DFT results

monoclinic Mg$_2$HgZn$_2$Te$_5$ in Cm, monoclinic (R3m ordering, 0% unlike pairs) was studied in DFT (PBE), where its a-axis lattice constant equals 7.849 angstrom, its b equals 4.532 angstrom, its cell parameter along the c axis equals 18.71 angstrom, its mass density equals 5.131 g cm⁻³ and its mean nearest-neighbor separation equals 2.749 angstrom.

trigonal TiO$_2$ in P3$_1$21, trigonal was studied in DFT (PBE), where its conduction-band effective mass equals 1.19 m0. Experiment gives TiO2 (anatase, I41/amd) an electron mass of 1 m_e (smallest effective mass, slightly oxygen-deficient).